First-principles data

DFT (r2SCAN) gives Cl trapped at a vacancy of C in WC (space group P-6m2) (Cl next to 6 W and 8 C) (remark: rough, from a coarse k-mesh) a V_rel of 7.5 Å³.
r2SCAN+rVV10 gives one Ar atom in SnO2 glass (guest stationary in the most stable position of one cell, its centre 1.93 Å from the nearest atom of the empty glass, nearest guest–host pair Ar–O at 2.56 Å) (remark: a learned potential made the glass) a Bader atomic charge Q(Ar) of -0.04 e, a greatest distance moved by any atom of the glass of 0.72 Å and a glass-network distortion energy ΔE_dist of 0.84 eV.
HSE06 (relaxed in HSE06) predicts that Cl on O's site in amorphous Ga-Zn oxide (Ga:Zn = 1:1) (mean over sites) (remark: a learned potential made the glass; not checked against measurements; a lower hop is often missed; one hop doesn't show how mobile it is) has a minimum Ea for a single Cl hop (q = +1) of 1.59 eV.
DFT (r2SCAN) gives an O atom (bonded to 2 In, 1 Ga and 1 Zn; 2.97 Å from the defect) at an O vacancy holding one H (charge -1; as H on metal; the missing O was bonded to 2 In and 2 Zn; nearest metals In at 2.0 Å, Zn at 2.0 Å, In at 2.1 Å, Zn at 2.3 Å and Ga at 3.4 Å) in amorphous indium gallium zinc oxide with an atomic ratio of In:Ga:Zn = 2:1:2 (remark: not checked against measurements; a learned potential made the glass; it may ionize in a larger cell; metals trap two of the electrons, and in HSE06 such forms are almost never as stable as charge +1; without the cell's charged background, about 0.2 eV higher per unit of positive charge; with the core hole its sign may differ) an O 1s binding energy shift in the initial-state approximation, relative to the O mean in the pristine film of 0.20 eV and an initial-state O 1s core-level binding energy shift relative to the same atom in the defect-free structure of -0.10 eV.
HSE06 (partly with r2SCAN force constants) + T-matrix and Boltzmann transport predicts that the Ni interstitial (Ni_i) in beta-Ga2O3 (charge state +2, 2 unpaired electrons, free-carrier scattering neglected, defect concentration 1 × 10²⁰ cm⁻³, directionally averaged) (remark: the same calculation in r2SCAN missed its lab check on dopants that give free carriers; the defect's scattering is probably a little low; leaves out scattering by the defect's spin or reorientation) has a lattice thermal conductivity κL at 200 K of 18.3 W/m-K, a lattice thermal conductivity κL at 400 K of 9.53 W/m-K and a lattice thermal conductivity κL at 600 K of 6.62 W/m-K.
PBEsol on HSE06 geometries predicts that Au on Ga's site in zinc-blende GaAs (space group F-43m) (charge 0, spin 1, about C3v symmetry, nucleus: Ga with 4 As at 2.45 to 2.47 Å, 3.99 Å from the atom with the most spin, mean of 6 alike) (remark: the ground state is unsure; sensitive to the k-mesh) has a Voronoi spin population of the atom of 0.020 electrons.
r2SCAN+rVV10 predicts that the reaction C2H5* + H* → C2H6(g) (recombinative desorption) at two top atoms that face each other across a trough (In-C2H5 and P-H) on otherwise unpassivated InP(110) surface (1.47 nm² surface cell) has a d(C–H) at the TS (bond formed) of 1.55 Å, a transition-state interatomic distance of the In–C bond broken in the reaction of 2.41 Å, a transition-state interatomic distance of the P–H bond broken in the reaction of 1.66 Å and a νi(TS), lower bound of 1179 1/cm.
transition-state theory on RPBE//r2SCAN+rVV10 predicts that the reaction GeH3CH3(g) → GeH2CH3* + H* (dissociative adsorption) at facing atoms of two dimer rows (bare Si and bare Si) on clean (001) surface of silicon with 2×1 periodicity (2.36 nm² surface cell) (remark: r2SCAN+rVV10 missed its lab check on barriers; a state with two lone dangling bonds may have a lower, spin-polarized form; the saddle may be that of another motion) has a log rate (base 10, s⁻¹ per free site) with the gas at 1 Torr as the initial state, at 600 °C of -0.3, a log rate (base 10, s⁻¹ per free site) with the gas at 1 Torr as the initial state, at 800 °C of 0.1 and a log rate (base 10, s⁻¹ per free site) with the gas at 1 Torr as the initial state, at 1000 °C of 0.4.
TASK on r2SCAN geometries predicts that Zn-substituted GaAlAs2 (P-4m2, 6.25% of Al atoms replaced, dopant density 6.8×10²⁰ cm⁻³) (ordered alloy phase, periodic dopants in the neutral charge state, undoped r2SCAN lattice vectors, spin-orbit effects omitted) (remark: the same calculation in HSE06 missed its lab check) has an optical effective mass of the undoped host at the same hole concentration in the rigid-band approximation of 0.479 m0 and an unscreened plasma energy of the undoped host in the rigid-band approximation at the same hole concentration of 1.40 eV.
HSE06 ΔSCF on r2SCAN+rVV10 geometries gives a C atom (bonded to H and 2 C; C-C 1.39 to 1.40 Å) of adsorbed HfCp(NMe2)3 (with a ligand detached from its metal) on clean AlN(10-10) (coverage 0.59 × 10¹⁴ cm⁻²) (remark: not checked against measurements; partly dissociated, with a bond stretched by over 18%; at best metastable, as a reacted form is lower) a carbon 1s core-electron binding energy shift (ΔCEBE) relative to C bonded to H, 2 C and Hf in tris(dimethylamino)cyclopentadienyl hafnium vapor of -0.81 eV.
HSE06 (partly with r2SCAN force constants) + T-matrix and Boltzmann transport gives a substitutional H impurity at the C site (H_C) in 4H-SiC (4H phase, k site of the C sublattice, net charge -1, off-center relaxation of H, N_def = 1 x 10^20 cm^-3, no phonon scattering by free electrons or holes, mean over directions) (remark: the same calculation in r2SCAN missed its lab check on dopants that give free carriers; the defect's scattering is probably a little low; from a small supercell, whose images affect the defect strongly; rough, as an atom is too loosely held to be harmonic) a lattice thermal conductivity at 300 K with defect scattering from force-constant changes only of 95.4 W/m-K.
DD-PBE0 on HSE06 geometries gives C on O's site next to W on Hf's site in monoclinic HfO2 (space group P21/c) (charge -2, spin 1, on the O site with 4 Hf at a mean 2.20 Å, about C1 symmetry, nucleus: Hf with 7 O at 2.02 to 2.31 Å, 3.29 Å from the atom with the most spin) (remark: hardly checked against measurements for such a metal; the isotropic part lacks core polarization) an isotropic hyperfine coupling constant of ¹⁷⁷Hf of 7.12 MHz and a ¹⁷⁷Hf dipolar HFC A_dip (A∥ = A_iso + 2A_dip) of 0.17 MHz.